1. Mg5Pd3Zn (space group P63/mcm): r2SCAN meta-GGA optical absorption per unit volume of a small spherical particle in water between 400 and 700 nm 22 μm²/μm³, optical absorption per unit volume of a small spherical particle in water between 700 and 1350 nm 2.5 μm²/μm³
2. Sc6RuGa5 (space group Cmmm): r2SCAN meta-GGA optical absorption per unit volume of a small spherical particle in water between 400 and 700 nm 12 μm²/μm³, optical absorption per unit volume of a small spherical particle in water between 700 and 1350 nm 3.3 μm²/μm³
3. Zr2SnP (space group R3m): r2SCAN meta-GGA optical absorption per unit volume of a small spherical particle in water between 400 and 700 nm 14 μm²/μm³, optical absorption per unit volume of a small spherical particle in water between 700 and 1350 nm 6.5 μm²/μm³
4. DyPt2In (space group P6_3/mmc): r2SCAN meta-GGA optical absorption per unit volume of a small spherical particle in water between 400 and 700 nm 22 μm²/μm³, optical absorption per unit volume of a small spherical particle in water between 700 and 1350 nm 5.7 μm²/μm³